Simulation summary

orthorhombic ordered In0.25Al0.75Sb (space group Pmm2, orthorhombic) by MACE-MPA-0 (machine-learned potential) -> ΘD (elastic) 235.1 K
cubic Ti4CN3 (space group Pm-3m, cubic), Nb(Ti) center (next to 6 N), 25% Nb by GGA-PBEsol -> N(E) within ~0.4 eV of EF 0.368 states/eV per atom
rhombohedral RhAl (space group R-3m, rhombohedral) by GGA-PBE (remark: doubtful) -> N(E) within ~0.4 eV of EF 0.301 states/eV per atom
cubic ordered Zr0.75Ti0.25C (space group Pm-3m, cubic), neutral v(C) center (next to 6 Zr), 32-atom cell by rSCAN -> N(E) within ~0.4 eV of EF 0.187 states/eV per atom
triclinic SiGe3N4O2 (space group P1, triclinic) by GGA-PBE -> Ge–neighbour distance averaged over the 4 closest atoms 1.831 Å
tetragonal LaMnSi(100) surface (space group P4/nmm, tetragonal), 10.0 Å film by revPBE -> magnetization M 0.60 Bohr magnetons per atom
Cr3Si-type Mo3Al, neutral Al(Mo) center, 32-atom cell by GGA-PBEsol -> mean outward relaxation of the nearest neighbours around the defect 0.002 Å, maximum host-atom displacement 0.043 Å
cubic ordered Mg0.75Cd0.25S (space group Pm-3m, cubic) by HSE06@PBE -> calculated widest gap in the density of states around EF 1.398 eV, calculated ε(lowest unoccupied) − ε(highest occupied) 1.398 eV